compound; space group; system; functional; result
Al2 Ba1 Hg2 Mg1; P-3m1, no. 164; keeping the BaMgAu2Al2 lattice; PET-MAD-S 1.6 (machine-learned potential); lowest optical phonon at the zone centre (negative if imaginary) 48.43 cm⁻¹
Be1 Cd1 Ge2 Sb4; I-4, no. 82; -; SevenNet-0 (machine-learned potential); lowest optical phonon at the zone centre (negative if imaginary) 38.45 cm⁻¹
Al1 N2 V4 Zn1; P-6m2, no. 187; -; PET-OMat-S (machine-learned potential); lowest optical phonon at the zone centre (negative if imaginary) 88.85 cm⁻¹
ordered In0.2Al0.8P0.2Sb0.8; R3m, no. 160; -; PBEsol; lowest optical phonon at the zone centre (negative if imaginary) 29.89 cm⁻¹
Cu1 Ge1 Mg1 Pd1; F-43m, no. 216; -; GAM; lowest optical phonon at the zone centre (negative if imaginary) 134.1 cm⁻¹
K2NiF4-type Ca2SiO4; -; +2% biaxial strain in (100), no Poisson relaxation; rigid-ion Morse (force field); lowest optical phonon at the zone centre (negative if imaginary) 172.1 cm⁻¹
Au2 Mo3 V3; R32, no. 155; -; r2SCAN; lowest optical phonon at the zone centre (negative if imaginary) 85.32 cm⁻¹
ordered Hg0.5Zn0.5Te; P-4m2, no. 115; biaxially strained by +3% in the (001) plane; PBEsol; "lowest optical phonon at the zone centre (negative if imaginary) 33.38 cm⁻¹; mean lattice thermal conductivity at 300 K 2.455 W/(m K); lattice thermal conductivity across the c axis at 300 K 2.780 W/(m K); lattice thermal conductivity along the c axis at 300 K 1.806 W/(m K); mean lattice thermal conductivity at 300 K with a single isotope of each element 2.476 W/(m K)"
Au2Al2Se3Te; C2; at 4 GPa; r2SCAN; "lowest optical phonon at the zone centre (negative if imaginary) 39.87 cm⁻¹; mean electronic relative permittivity 9.042; long-wavelength refractive index (mean over directions) 3.007"
Cu2 Ni1; I4/mmm, no. 139; -; vdW-DF-C09; lowest optical phonon at the zone centre (negative if imaginary) 179.1 cm⁻¹
B2 PdAl; -; +1.12% shear, axes [110] and [001]; MACE-MPA-0 (machine-learned potential); lowest optical phonon at the zone centre (negative if imaginary) 202.9 cm⁻¹
Cl4 Cu1 Ga1; I-4, no. 82; biaxially strained by +2% in the (001) plane; r2SCAN; "lowest optical phonon at the zone centre (negative if imaginary) 55.33 cm⁻¹; mean electronic relative permittivity 3.079; long-wavelength refractive index (mean over directions) 1.755; birefringence (extraordinary less ordinary index) 0.057"